Q: What does PBEsol ΔSCF on r2SCAN+rVV10 geometries give for a surface Ni atom (bonded to H, 6 Al and 4 Ni; 0.2 Å below the adsorbate-free surface's top heavy atom; one of 2 alike) beside reacted SiH(NMe2)3 (split into C6H18N3Si (on Al and Ni) and H (on Ni)) on bare (110) face of NiAl (adsorbed at an areal density of 1.08/nm²) (remark: its lab check passed, but had no case like this; other products may be lower)?
A: The binding energy of the Ni 2p3/2 photoemission line (zero at the Fermi level, calibrated using one measured line) is 852.74 eV and the Ni 2p3/2 core-level shift with respect to the substrate line is -0.13 eV.

Q: What does PBE0-D3(BJ)//ωB97X-D3(BJ) give for the gas-phase dissociative ionization e⁻ + Ni(CO)3(PMe3) → Ni(CO)3⁺ + PMe3 + 2 e⁻ (remark: not checked against measurements; the double hybrid and the other functionals disagree)?
A: The thermodynamic energy threshold E_thr at 0 K is 9.31 eV.

Task: estimate the r2SCAN ΔSCF on r2SCAN+rVV10 geometries result for a C atom (in a molecule with no bond to the surface; bonded to 3 H and C; one of 2 alike) of intact adsorbed Hf(MeCp)2Me(OMe) on (101) surface of α-cristobalite SiO2 with a single-silanol density of 4.9 nm⁻² (adsorbed at an areal density of 0.61/nm²) (remark: its lab check passed, but had no case like this).
Answer: E_B(C 1s) (adsorbate-free surface E_vac = 0, calibrated to one experimental line) 290.22 eV

Q: What does HSE06 on r2SCAN+rVV10 geometries give for wurtzite GaN with Mg on 8.33% of the cation sites and Nb on 4.17% of the cation sites (stress-free, one quasi-random Ga42Mg4Nb2N48 cell, uniform polarization reversal through the layered hexagonal structure) (remark: not checked against measurements)?
A: The switching barrier E_b is 391.6 meV per formula unit.

Task: estimate the HSE result for Fe replacing Hf in monoclinic HfO2 (P21/c) (charge -1, spin 5/2, about C1 symmetry, nucleus: O with 2 Hf at 2.02 to 2.03 Å and 1 Fe at 2.06 Å, 2.06 Å from the atom with the most spin).
Answer: smallest-magnitude principal value of the ¹⁷O hyperfine tensor -6.88 MHz, ¹⁷O principal hyperfine coupling constant (middle by magnitude) -8.24 MHz, principal component of A(¹⁷O) with the largest absolute value -18.5 MHz and core-polarisation term of the isotropic ¹⁷O HFCC 3.29 MHz

Task: estimate the HSE06 ΔSCF on r2SCAN geometries result for an In atom (with a share of the trapped electrons; neighbours O at 2.10, 2.10, 2.20, 2.29 and 2.42 Å; nearest metal Ga at 3.16 Å; 2.12 Å from the defect) at an O vacancy (charge 0; the missing O was bonded to 1 In, 1 Ga and 1 Zn; nearest metals Ga at 1.8 Å, In at 2.1 Å, Zn at 2.4 Å, Ga at 2.8 Å and Ga at 3.2 Å) in non-crystalline InGaZnO4 (remark: not checked against measurements; a learned potential made the glass; it may ionize in a larger cell).
Answer: In 3d core-level shift (CLS) from the mean In binding energy in the pristine film -0.65 eV

Task: estimate the r²SCAN result for a Ga atom (bonded to 4 O; 3.54 Å from the defect) at an O vacancy holding one H (charge -1; as H on metal; the missing O was bonded to 1 Ga and 3 Zn; nearest metals Ga at 1.7 Å, Zn at 2.0 Å, Zn at 2.7 Å, Zn at 3.1 Å and Zn at 3.2 Å) in amorphous In-Ga-Zn-O (In:Ga:Zn = 1:3:6) (remark: not checked against measurements; a learned potential made the glass; it may ionize in a larger cell; metals trap two of the electrons, and in HSE06 such forms are almost never as stable as charge +1; without the cell's charged background, about 0.2 eV higher per unit of positive charge; with the core hole its sign may differ).
Answer: Ga 1s XPS binding energy shift (initial-state approximation) referenced to the mean of all Ga sites in the defect-free film 0.62 eV and initial-state Ga 1s core-level binding energy shift relative to the same atom in the defect-free structure 0.03 eV

Q: What does HSE06 on r2SCAN geometries give for an O atom (bonded to 3 In and 1 Ga; to 3 In without the defect; 3.12 Å from the defect) at an O vacancy holding one H (charge -1; as H on metal; the missing O was bonded to 3 In and 1 Ga; nearest metals Ga at 1.6 Å, In at 2.2 Å, In at 2.4 Å, In at 2.5 Å and Ga at 3.4 Å) in amorphous In-Ga-Zn-O (In:Ga:Zn = 2:1:2) (remark: such values missed their lab check; a learned potential made the glass; it may ionize in a larger cell; metals trap two of the electrons, and in HSE06 such forms are almost never as stable as charge +1; includes a lasting rearrangement of the glass)?
A: The C_Q(¹⁷O) is 3.84 MHz.

Q: What does rev-vdW-DF2 give for Si2H6* on Si-terminated C54-TiSi2(111) with 4.4 preadsorbed CH3CH(CH3)O* per nm² (lateral cell area: 1.36 nm²) (remark: the surface itself rearranges; the layer rearranges into a lower form than its reference; an adsorbed state may be short-lived; the search may have missed a lower arrangement of the layer)?
A: The q_Bader(ads) is 0.01 e, the work function shift upon adsorption is 0.00 eV and the upper end of the adsorbate's harmonic vibrational spectrum is 2168 cm-1.

Task: estimate the r2SCAN+rVV10//rev-vdW-DF2 result for bond scission in CH3CH2CH2CH* yielding CH3CH2CH2C* + H* on Si-terminated HfSi(210) (axes chosen so that b < c < a) (remark: the same calculation in rev-vdW-DF2 missed its lab check).
Answer: energy barrier for the surface reaction from the adsorbed initial state 1.22 eV

Q: What does harmonic transition-state theory on RPBE//rev-vdW-DF2 give for the reaction SiCl2F* → SiCl2* + F* on Si-terminated NiSi2(111)?
A: The log10(k_1/s⁻¹), forward step, T = 200 °C is -0.2, the log10(k_1/s⁻¹), forward step, T = 300 °C is 2.0, the log10(k_1/s⁻¹), forward step, T = 400 °C is 3.6 and the common logarithm of the rate constant of the back reaction in s⁻¹ per site, at 300 °C and unit coverages is 2.9.

Q: What does ωB97M-V//ωB97X-D3(BJ) give for gaseous Ru(C2Me2)(CO)3 (name: (2-butyne)tricarbonylruthenium)?
A: The Ru(4d) character of the attached electron's orbital at the anion's equilibrium geometry is 41 %, the C(2p) character of the attached electron's orbital at the anion's equilibrium geometry is 28 %, the C(2s) character of the attached electron's orbital at the anion's equilibrium geometry is 12 %, the O(2p) character of the attached electron's orbital at the anion's equilibrium geometry is 8 %, the portion of the geometry-optimised anion's extra-electron orbital falling outside the shells occupied in the free atoms is 8 % and the root-mean-square (RMS) radius of the orbital occupied by the extra electron in the geometry-optimized anion is 1.9 angstrom.

Q: What does rev-vdW-DF2 give for SiCl3I on tetragonal MoSi2(112) with Si termination?
A: The change in zero-point energy upon adsorption is 0.02 eV, the q_Bader(ads) is -0.04 e, the adsorption-induced work function change at a coverage of one adsorbate per 1.24 nm² is -0.04 eV and the upper end of the adsorbate's harmonic vibrational spectrum is 575 cm-1.

Task: estimate the transition-state theory on PBE0-D3(BJ) result for the gas-phase reaction W(NEtMe)5 → WH(NEtMe)4 + MeN=CHMe (remark: not checked against measurements).
Answer: log10 of the high-pressure-limit rate constant in s⁻¹ at 200 °C -0.8, log10 of the high-pressure-limit rate constant in s⁻¹ at 300 °C 1.6 and log10 of the high-pressure-limit rate constant in s⁻¹ at 400 °C 3.3

Task: estimate the HSE06 (partly with r2SCAN force constants) + T-matrix and Boltzmann transport result for Mn replacing C in 3C-CSi (+1 charge state with 2 unpaired spins, manganese displaced to an interstitial-like position next to its vacated site, excluding scattering by free carriers) (remark: the same calculation in r2SCAN missed its lab check on dopants that give free carriers; the defect's scattering is probably a little low; leaves out scattering by the defect's spin or reorientation; may not be converged in the phonon mesh; from a small supercell, whose images affect the defect strongly).
Answer: phonon thermal conductivity at 300 K and a defect density of 1 × 10¹⁷ cm⁻³ 537 W/(m K), phonon heat conductivity for 1 × 10¹⁸ defects per cubic centimetre at 300 K 506 W/(m K), κ_lat(300 K) at a defect concentration of 1×10¹⁹ cm⁻³ 374 W/(m K) and κ_latt(300 K) at a defect concentration of 1×10²⁰ cm⁻³ 190 W/(m K)

Q: What does r2SCAN + harmonic transition-state theory give for a regular Si-Si bond near the interface of SiO2 on Si(001) (model 2) (1.9 Å into the Si from interface 1, total charge 0, reaction: Si-Si + H2 → Si-H + H-Si) (remark: one path at one site in one model; only H's modes are counted; no tunnelling; not checked against measurements)?
A: The k_H/k_D for the forward reaction at 125 °C is 2.5, the k_H/k_D for the forward reaction at 400 °C is 2.2, the KIE (k_H/k_D) of the reverse reaction at 125 °C is 2.8 and the KIE (k_H/k_D) of the reverse reaction at 400 °C is 1.9.